First-principles data

## Cu2InAlO4 in P2/m
SevenNet-l3i5+D3(BJ) (machine-learned potential) results
lowest Γ-point phonon frequency excluding acoustic modes (imaginary reported as negative): 21.21 1/cm

## LuScPCl in R3m
SevenNet-0 (machine-learned potential) results
lowest Γ-point phonon frequency excluding acoustic modes (imaginary reported as negative): 103.3 1/cm

## HfSi5N8 in I-4, #82
PBEsol results
lowest Γ-point phonon frequency excluding acoustic modes (imaginary reported as negative): 48.62 1/cm
one-third of the trace of the high-frequency dielectric tensor: 5.313
directionally averaged long-wavelength refractive index: 2.305
n_e − n_o: 0.023

## YAlN2 in P-6m2
PBE results
lowest Γ-point phonon frequency excluding acoustic modes (imaginary reported as negative): -353.8 1/cm

## Pb2ZrTiO6 in I4/m, #87
PBE results
lowest Γ-point phonon frequency excluding acoustic modes (imaginary reported as negative): -90.76 1/cm

## NbO2, two-dimensional (2D) nanosheet
PET-OMAD-S (machine-learned potential) results
lowest Γ-point phonon frequency excluding acoustic modes (imaginary reported as negative): 274.8 1/cm

## In2AlP3 in P3m1, #156
GFN1-xTB (tight binding) results
lowest Γ-point phonon frequency excluding acoustic modes (imaginary reported as negative): 41.62 1/cm

## SrN2 in I4/mmm
PBE results
lowest Γ-point phonon frequency excluding acoustic modes (imaginary reported as negative): 223.7 1/cm

## TiSi4C5 in R3m, #160
PET-OMat-S (machine-learned potential) results
lowest Γ-point phonon frequency excluding acoustic modes (imaginary reported as negative): 110.7 1/cm

## InGaP2 in P-4m2, #115, with the lattice vectors of InGaAs2
PBEsol results
lowest Γ-point phonon frequency excluding acoustic modes (imaginary reported as negative): 84.26 1/cm

## In3P2As in Cm, #8
PET-OMat-S+D3(BJ) (machine-learned potential) results
lowest Γ-point phonon frequency excluding acoustic modes (imaginary reported as negative): 43.22 1/cm

## WSSe, two-dimensional (2D) nanosheet, -1.5% in-plane biaxial strain
PBEsol results
lowest Γ-point phonon frequency excluding acoustic modes (imaginary reported as negative): 203.7 1/cm

## WMoS2Te2 in P-6m2, #187, -4.5% strain applied along the [1-100] axis
rVV10 results
lowest Γ-point phonon frequency excluding acoustic modes (imaginary reported as negative): 22.79 1/cm

## rutile SnO2, +2% (001) biaxial strain
PBE results
lowest Γ-point phonon frequency excluding acoustic modes (imaginary reported as negative): 123.5 1/cm

## Ba2ZrRuO6 in Fm-3m, #225
PBEsol results
lowest Γ-point phonon frequency excluding acoustic modes (imaginary reported as negative): 114.0 1/cm

## Sr2ZrTiO6 in I4/m, #87, -0.5% strain applied along the [001] axis
r2SCAN results
lowest Γ-point phonon frequency excluding acoustic modes (imaginary reported as negative): -47.01 1/cm
one-third of the trace of the high-frequency dielectric tensor: 4.837
directionally averaged long-wavelength refractive index: 2.199
n_e − n_o: 0.018

## SiPN3 in Amm2
r2SCAN results
lowest Γ-point phonon frequency excluding acoustic modes (imaginary reported as negative): 53.75 1/cm
one-third of the trace of the high-frequency dielectric tensor: 4.046
directionally averaged long-wavelength refractive index: 2.011

## Ca2BiTaO6 in Pmm2, #25
PBEsol results
lowest Γ-point phonon frequency excluding acoustic modes (imaginary reported as negative): -138.5 1/cm
one-third of the trace of the high-frequency dielectric tensor: 4.388
directionally averaged long-wavelength refractive index: 2.095

## InGa2P3 in I-4m2, #119, -3.6% [100] uniaxial strain, lateral dimensions fixed
r2SCAN results
lowest Γ-point phonon frequency excluding acoustic modes (imaginary reported as negative): 73.74 1/cm
one-third of the trace of the high-frequency dielectric tensor: 9.363
directionally averaged long-wavelength refractive index: 3.060

## TiSiC2 in R3m
PET-OMat-S (machine-learned potential) results
lowest Γ-point phonon frequency excluding acoustic modes (imaginary reported as negative): 152.1 1/cm

## RhCd2 in P4/mmm, #123, +1.6% equibiaxial strain in (001), other strain components zero
PBEsol results
lowest Γ-point phonon frequency excluding acoustic modes (imaginary reported as negative): 79.99 1/cm

## In3Ga3As5Sb in Pm, #6
SevenNet-0 (machine-learned potential) results
lowest Γ-point phonon frequency excluding acoustic modes (imaginary reported as negative): 42.25 1/cm

## beta-GaAlO3 in C2/m, +3.6% biaxial strain in the (010) plane
MACE-MPA-0+D3(BJ) (machine-learned potential) results
lowest Γ-point phonon frequency excluding acoustic modes (imaginary reported as negative): 117.2 1/cm

## GaAl2P3 in Imm2, #44
GFN1-xTB (tight binding) results
lowest Γ-point phonon frequency excluding acoustic modes (imaginary reported as negative): 99.88 1/cm